First-principles data

Q: What does GW (G0W0@PBE) give for K2Pb2AsP (space group R3m)?
A: The computed E_gap is 0.4 eV.

Task: estimate the DFT (PBEsol) result for cubic La2AgGa (space group Fm-3m) (on the lattice of La2AgSi).
Answer: DOS near EF (about ±0.2 eV) 1.096 states/eV per atom, mean Fermi velocity ⟨vF⟩ 3.019 10⁵ m/s, GH 14.75 GPa, Hill-averaged Young's modulus 41.10 GPa, elastic modulus C11 70.75 GPa and elastic modulus C12 60.93 GPa

Task: estimate the DFT (LDA) result for trigonal TiWS2Se2 (space group P-3m1).
Answer: DOS near EF (about ±0.2 eV) 0.334 states/eV per atom

Task: estimate the hybrid DFT (HSE06) result for monoclinic Ta2PdNiSi4 (space group Pm).
Answer: DOS near EF (about ±0.2 eV) 0.268 states/eV per atom

Task: estimate the PBEsol+DMFT result for rhombohedral AgNi2IO6 (space group R3) (+2% biaxial strain in the (0001) plane) (remark: not the ground state).
Answer: computed E_gap 1.1 eV

Task: estimate the HSE06+D3 result for hexagonal W2MoSe6 (space group P-6m2) (+1.5% biaxial strain in the (0001) plane, other dimensions held).
Answer: average nearest-neighbor distance ⟨dNN⟩ 2.522 Å, min. W–1NN distance 2.525 Å and d_max from W to its first coordination shell 2.525 Å

Q: What does r2SCANh give for monoclinic C12H8AuN5O3 (space group C2) (+1.5% biaxial strain in the (001) plane, other dimensions held)?
A: The computed E_gap is 2.3 eV.

Task: estimate the DFT (LDA) result for orthorhombic Bi2O2S (space group Pnnm) (at 3 GPa) (remark: doubtful: the cell's symmetry or starting geometry may have kept it from a lower structure).
Answer: computed E_gap 0.7 eV

Task: estimate the MACE-MPA-0+D3(BJ) (machine-learned potential) result for ScAl2Ga2N5 (space group I-4m2).
Answer: lowest q = 0 optical phonon frequency ν_opt (minus sign if imaginary) 121.2 1/cm

Q: What does MACE-MPA-0 (machine-learned potential) give for monoclinic K5BiO5 (space group C2/m)?
A: The bulk modulus is 33 GPa.

Task: estimate the DFT (r2SCAN) result for In4AlP3Bi2 (space group I-4m2).
Answer: atomic volume 29 Å³/atom

Task: estimate the EV93 result for InGa3Al4N8 (space group P3m1).
Answer: electron band mass 0.33 m_e

Task: estimate the PET-OMat-S (machine-learned potential) result for rhombohedral In2Ga2Al3Sb7 (space group R3m).
Answer: GH 23.08 GPa, Hill-averaged Young's modulus 58.66 GPa, elastic modulus C11 76.51 GPa, elastic modulus C12 27.06 GPa, elastic modulus C13 22.64 GPa and elastic modulus C33 86.25 GPa

Q: What does rVV10 give for C2H6Hg (space group P21/c) (+3.38% shear strain between [001] and [010])?
A: The strain energy is 0.239 meV/atom and the shear stress τ is 0.240 GPa.

Q: What does MS0 give for orthorhombic CoIn2 (space group Fddd) (+1.5% uniaxial strain along [001])?
A: The computed E_gap is 0.0 eV.

Task: estimate the DFT (PBEsol) result for tetragonal Mg2CuInS4 (space group I-42m).
Answer: computed E_gap 1.1 eV

Q: What does WC give for tetragonal LiMnBi (space group P4/nmm) (remark: not the ground state; doubtful: it includes the strain energy of another functional's geometry)?
A: The E_f is 0.2 eV per atom.

Task: estimate the PBEsol+DMFT result for La2Mo2C3 (space group C2/m).
Answer: largest lasting magnetic moment of any d shell in the paramagnetic regime 0.057 Bohr magnetons, largest equal-time local magnetic moment of any d shell 1.735 Bohr magnetons and mass enhancement m*/m 1.053

Task: estimate the DFT (r2SCAN) result for HfTeF2 (space group Pmmn).
Answer: onset of the high-absorption region (α ≥ 10/μm) 2.303 eV, 589 nm reflectivity 33.22 %, real part of the complex refractive index at 589 nm 3.708, extinction coefficient at 589 nm 0.215, real part of the complex refractive index at 193 nm 1.558 and extinction coefficient at 193 nm 1.409

Q: What does hybrid DFT (HSE06) give for PtPd4Zn5 (space group P4/mmm) (remark: doubtful: it includes the strain energy of another functional's geometry)?
A: The E_f is -0.7 eV per atom.

Task: estimate the PET-OMAD-S (machine-learned potential) result for Hf3Pt4 (space group I4/mmm).
Answer: lowest q = 0 optical phonon frequency ν_opt (minus sign if imaginary) 56.06 1/cm

Task: estimate the DFT (r2SCAN) result for HfSiO4 (space group Cmmm).
Answer: hole eff. mass (directional harmonic avg.) 1.656 m_e

Task: estimate the MACE-MPA-0 (machine-learned potential) result for orthorhombic Ti3VCN (space group Amm2) (remark: without LO-TO splitting).
Answer: maximum zone-center phonon frequency (no LO-TO splitting) 600 1/cm

Q: What does DFT (r2SCAN) give for tetragonal Hg2SnS2Te (space group I4/mmm)?
A: The calculated density is 7.847 g/cm3, the average nearest-neighbor distance ⟨dNN⟩ is 2.647 Å, the unit-cell parameter a is 4.284 Å, the cell parameter along the c axis is 16.41 Å and the mean Hg-site bond distance (CN = 6) is 2.932 Å.